DFT results

ScIrGe (space group Pnma), (101) surface | r2SCAN+rVV10 | workfunction: 3.6 eV
SrTa2Ir2 (001) (space group I4/mmm, #139) | r²SCAN | workfunction: 2.5 eV
Y3ReC3 (111) (space group Cmcm, #63) | r2SCAN+rVV10 | workfunction: 3.2 eV
TcRu3 (space group P63/mmc), (0001) surface | r²SCAN | workfunction: 4.8 eV
hexagonal Sc3In (30-31) (space group P6_3/mmc, #194) | r²SCAN | workfunction: 3.7 eV
L10 MnPd (space group P4/mmm), (101) surface | r²SCAN | workfunction: 4.7 eV
Ru5PtGa6 (001) (space group Immm, #71) | RPBE | workfunction: 4.6 eV
Fe2Co3Si (space group P-3m1), (10-12) surface | r²SCAN | workfunction: 4.9 eV
TaV3C (space group Pnma), (100) surface | PBEsol | workfunction: 4.6 eV
Pd4Au3Ga (100) (space group I4/mmm, #139) | r²SCAN | workfunction: 5.0 eV
LaAuSb2 (102) (space group P4/nmm, #129) | r2SCAN+rVV10 | workfunction: 3.9 eV
CeHfNi2 (110) (space group Amm2, #38), ISPIN = 1 | r²SCAN | workfunction: 3.3 eV
KCd2Ge2 (space group I4/mmm), (112) surface | r²SCAN | workfunction: 3.9 eV
Ti2ZnN (space group Cmcm), (010) surface | r2SCAN+rVV10 | workfunction: 4.8 eV
Ta3GeC2 (10-10) (space group P6_3/mmc, #194) | r²SCAN | workfunction: 3.7 eV
Co3Al (210) (space group Fm-3m, #225) | r²SCAN | workfunction: 4.4 eV
Rh3Pb7 (211) (space group Im-3m, #229) | r²SCAN | workfunction: 3.9 eV
MgCoSi2 (010) (space group Cmcm, #63), ISPIN = 1 | r²SCAN | workfunction: 3.6 eV
GdFe2GeC (110) (space group Cmcm, #63) | r²SCAN | workfunction: 2.8 eV
ThTaC2 (102) (space group Pnma, #62) | r²SCAN | workfunction: 2.9 eV
MoNiP2 (10-13) (space group P6_3/mmc, #194), ISPIN = 1 | r²SCAN | workfunction: 4.9 eV
sudburyite (palladium monoantimonide) (space group P6_3/mmc, #194), (10-10) facet | r2SCAN+rVV10 | workfunction: 4.7 eV
BiSc6Se3 (space group P21/m), (20-3) surface | r²SCAN | workfunction: 3.2 eV
ScMgCo4B4 (space group P21/m), (10-1) surface, no spin | r²SCAN | workfunction: 4.2 eV
Ag3BiTe4 (space group C2/m), (40-1) surface | r2SCAN+rVV10 | workfunction: 4.2 eV
Sc3AsTe2 (space group C2/m), (131) surface | r2SCAN+rVV10 | workfunction: 3.5 eV
ordered Hf0.5Ti0.5Ru (212) (space group P4/mmm, #123) | r²SCAN | workfunction: 3.6 eV
ordered Mg1.5Zn0.5Au3 (10-2) (space group P2_1/m, #11) | r²SCAN | workfunction: 4.3 eV
Pd16B3 (10-1) (space group C2/c, #15) | RPBE | workfunction: 4.3 eV
Ta4FeCu (100) (space group P4/mcc, #124) | r²SCAN | workfunction: 4.0 eV
LiCu (110) (space group Fd-3m, #227) | r²SCAN | workfunction: 3.5 eV
Ca7Ge3N2 (001) (space group I4/mmm, #139) | r²SCAN | workfunction: 3.3 eV